First-principles data

Cu in No. 225, Ru_Cu at the 1/2⟨110⟩ edge dislocation, b = 1/2⟨110⟩, line direction ⟨112⟩, slip plane (111), defect spacing of 8.7 Å along the line by DFT (PBEsol) (remark: the same calculation in r2SCAN missed its lab check) -> segregation energy to the dislocation, sign chosen so that positive means attraction 0.06 eV
reaction Ni(CH2CHCH2)Cp(g) + SiH4(g) → NiSi(s) + 8/5 CpH(g) + 11/5 H2(g) by RPBE//rev-vdW-DF2 (remark: this method missed its lab check, putting depositions too far uphill) -> reaction energy from total electronic energies -1.17 eV, Gibbs free energy of reaction at 200 °C and 1 bar partial pressure of each gas -2.26 eV, Gibbs free energy of reaction at 300 °C and 1 bar partial pressure of each gas -2.46 eV, Gibbs free energy of reaction at 400 °C and 1 bar partial pressure of each gas -2.67 eV
Pd in No. 225, under uniaxial tension along [110], all other stress components relaxed by DFT (PBEsol) -> tensile Cauchy stress σ at a strain of 1% 1.31 GPa, tensile Cauchy stress σ at a strain of 2.5% 2.69 GPa, tensile Cauchy stress σ at a strain of 5% 3.85 GPa, tensile Cauchy stress σ at a strain of 7.5% 4.47 GPa, tensile Cauchy stress σ at a strain of 8.8% 4.71 GPa, tensile Cauchy stress σ at a strain of 10% 4.77 GPa
H atom elimination from IrH(CO)<sub>2</sub> upon gas-phase electron capture to leave the Ir(CO)<sub>2</sub>⁻ anion by PBE0-D3(BJ)//ωB97X-D3(BJ) (remark: not checked against measurements) -> 0 K thermochemical threshold energy 0.72 eV
gas-phase ion-pair formation e⁻ + Br2 → Br⁺ + Br⁻ + e⁻, parent molecule: bromine by PBE0-D3(BJ)//ωB97X-D3(BJ) (remark: not checked against measurements) -> 0 K thermochemical threshold energy 10.46 eV
gaseous MoCl(NH2), name: amidochloromolybdenum by ωB97M-V//ωB97X-D3(BJ) (remark: not checked against measurements) -> ionisation energy (vertical) 8.02 eV, adiabatic ionization energy 7.67 eV, E(neutral) − E(anion) with both at the neutral equilibrium geometry 0.89 eV
β-Ga<sub>2</sub>O<sub>3</sub>, Cu interstitial migration, path: the lowest for long-range travel along one line, charge +1 by DFT (PBEsol) (remark: not checked against measurements) -> ΔP<sub>min</sub>, lowest principal value of the transition-state elastic dipole tensor less the orientational average of the ground-state one (P > 0 for expansion) -0.9 eV, intermediate principal value of the saddle-point elastic dipole tensor relative to the orientation-averaged ground state (positive = expansive) -0.5 eV, maximum eigenvalue of the elastic dipole difference P<sub>saddle</sub> − ⟨P<sub>gs</sub>⟩, with ⟨ ⟩ the average over orientations (positive = expansive) 0.2 eV
structurally rearranged OH-functionalized amorphous SiO<sub>2</sub> that has adsorbed 2.8 HCl molecules per square nanometer, removal of one surface atom as H2O(g), lateral cell area of 1.45 nm² by r2SCAN+rVV10 (remark: not checked against measurements; a rebuilt layer, which a real surface needn't reach; an upper bound; one patch of a glass that a learned potential made) -> removal energy at the easiest site found, with any ligands taken from the surface 1.15 eV